Computed values

AlN, vanadium on the Al site, charge +1, spin 1/2, about Cs symmetry, nucleus: Al with 4 N at 1.88 to 1.93 Å, 3.13 Å from the atom with the most spin, mean of 2 alike / PBEsol on HSE06 geometries (remark: not a gapped ground state in this method; sensitive to the k-mesh; the isotropic part lacks core polarization) / ²⁷Al Fermi contact coupling A_iso 9.38 MHz / ²⁷Al dipolar hyperfine coupling b (A∥ = a_iso + 2b) 0.94 MHz